* rhombohedral Ca₂LaNbO₆ (No. 146), point defect Ca_La: r2SCAN with HSE06 band edges N_unpaired (q = +1) 0.00, N_unpaired (q = 0) 1, N_unpaired (q = -1) 0.00
* Mg2Ti3O8 (P63mc), Li on Mg's site, site 2b at 1/3 2/3 0: r2SCAN with HSE06 band edges N_unpaired (q = 0) 1, N_unpaired (q = -1) 0.00
* PtP2O6 (Pmna), O vacancy, site 8i at 0.11 0.26 0.83: r2SCAN with HSE06 band edges (remark: further charges may be stable) N_unpaired (q = 0) 0.00, N_unpaired (q = -1) 1, N_unpaired (q = -2) 0.00
* rhombohedral AlH₆K₂Li (No. 166), point defect v_H, Wyckoff position 18h (0.14, 0.86, 0.46): r2SCAN with HSE06 band edges N_unpaired (q = +1) 0.00, N_unpaired (q = 0) 1
* chalcopyrite ZnSiAs2 (I-42d), interstitial Si: r2SCAN with HSE06 band edges N_unpaired (q = +2) 0.00, N_unpaired (q = 0) 0.00, N_unpaired (q = -1) 1, N_unpaired (q = -2) 0.00
* tetragonal Cd₂GeP₄Sn (No. 82), substitutional vanadium impurity at the Sn site: r2SCAN with HSE06 band edges N_unpaired (q = +1) 0.00, N_unpaired (q = 0) 1, N_unpaired (q = -1) 2
* Ca3Ga2P4 (C2/c), C on P's site, site 8f at 0.15 0.09 0.94: r2SCAN with HSE06 band edges N_unpaired (q = 0) 1, N_unpaired (q = -1) 0.00
* monoclinic CaO₆Sr₂W, point defect Li_Sr: r2SCAN with HSE06 band edges N_unpaired (q = +1) 0.00, N_unpaired (q = 0) 1, N_unpaired (q = -1) 0.00
* rhombohedral AsCdGaS (No. 160), point defect As_S: r2SCAN with HSE06 band edges (remark: further charges may be stable) N_unpaired (q = 0) 1, N_unpaired (q = -1) 0.00
* cubic Ba₂O₆SnTi (No. 225), point defect Fe_Sn: r2SCAN with HSE06 band edges (remark: further charges may be stable) N_unpaired (q = +3) 5, N_unpaired (q = +2) 4, N_unpaired (q = +1) 3, N_unpaired (q = -1) 5, N_unpaired (q = -2) 4
* trigonal CHf₂N₄ (No. 164), point defect Hfᵢ: r2SCAN with HSE06 band edges N_unpaired (q = +4) 0.00, N_unpaired (q = +2) 0.00, N_unpaired (q = 0) 0.00, N_unpaired (q = -1) 1, N_unpaired (q = -2) 0.00, N_unpaired (q = -3) 1
* ferroelectric orthorhombic HfO₂, point defect C_Hf: r2SCAN with HSE06 band edges (remark: further charges may be stable) N_unpaired (q = +4) 0.00, N_unpaired (q = +3) 1, N_unpaired (q = +1) 1, N_unpaired (q = 0) 0.00, N_unpaired (q = -2) 0.00, N_unpaired (q = -3) 1
* YPSe3S (P-1), Br on Se's site, site 2i at 0.43 0.26 0.38: r2SCAN+rVV10 with HSE06 band edges N_unpaired (q = +1) 0.00, N_unpaired (q = 0) 1, N_unpaired (q = -1) 0.00
* monoclinic As₂HfO₇ (No. 14), point defect N_O, Wyck. 4e, frac. coords [0.46, 0.07, 0.36]: r2SCAN with HSE06 band edges (remark: further charges may be stable) N_unpaired (q = +3) 0.00, N_unpaired (q = +2) 1, N_unpaired (q = 0) 1, N_unpaired (q = -1) 0.00
* rhombohedral Lu₆O₁₂W (No. 148), point defect Zr_Lu: r2SCAN with HSE06 band edges (remark: further charges may be stable) N_unpaired (q = +1) 0.00, N_unpaired (q = 0) 1
* 15R-ZnS (R3m), interstitial S: r2SCAN with HSE06 band edges N_unpaired (q = +1) 1, N_unpaired (q = 0) 0.00, N_unpaired (q = -2) 0.00
* beta-Ba₂O₄Ti, point defect v_O, Wyck. 4e, frac. coords [0.33, 0.24, 0.81]: r2SCAN with HSE06 band edges (remark: further charges may be stable) N_unpaired (q = +2) 0.00, N_unpaired (q = +1) 1, N_unpaired (q = 0) 0.00, N_unpaired (q = -1) 1
* monoclinic SbScSe₃ (No. 11), point defect Ni_Sc: r2SCAN+rVV10 with HSE06 band edges (remark: further charges may be stable) N_unpaired (q = -1) 2, N_unpaired (q = -3) 0.00
* rhombohedral FOY, point defect Mg_Y: r2SCAN with HSE06 band edges N_unpaired (q = +2) 1, N_unpaired (q = +1) 0.00, N_unpaired (q = -1) 0.00
* rhombohedral Ba₂O₁₆Zr₇ (No. 148), point defect Ba_Zr, site (0.0, 0.37, 0.88), multiplicity 18, Wyckoff letter f: r2SCAN with HSE06 band edges (remark: further charges may be stable) N_unpaired (q = 0) 0.00, N_unpaired (q = -1) 1, N_unpaired (q = -2) 0.00
* triclinic F₂O₃Te₂ (No. 2), point defect S_F, 2i position, fractional coordinates 0.18, 0.46, 0.71: r2SCAN+rVV10 with HSE06 band edges (remark: further charges may be stable) N_unpaired (q = +3) 0.00, N_unpaired (q = +1) 0.00, N_unpaired (q = 0) 1, N_unpaired (q = -1) 0.00
* tetragonal Cd₅OS₄ (No. 119), point defect S_O: r2SCAN with HSE06 band edges (remark: Its formation energy is below zero at every Fermi level, so either the crystal takes up this defect in bulk, or a competing phase that would limit it isn't listed) N_unpaired (q = +1) 1, N_unpaired (q = 0) 0.00
* cubic Al₄AsSb₃ (No. 215), point defect As_Al: r2SCAN+rVV10 with HSE06 band edges N_unpaired (q = +2) 0.00, N_unpaired (q = +1) 1, N_unpaired (q = 0) 0.00
* K2GeF6 (P-3m1), S on F's site: r2SCAN with HSE06 band edges (remark: further charges may be stable) N_unpaired (q = +3) 0.00, N_unpaired (q = +1) 0.00, N_unpaired (q = 0) 1, N_unpaired (q = -1) 0.00